compound	symmetry	method	bulk modulus K [GPa]
Sc22KC17	No. 2	DFT-r2SCAN	108